Computed values

H at an O vacancy near the interface of SiO2 with Si-strained Si0.75Ge0.25(001), 0.4 Å into the a-SiO2 from interface 1 by HSE (remark: one site in one model; its depth differs with its charge; this method missed its lab check) => E(+1/0) − EV, with EV of Si0.75Ge0.25 0.39 eV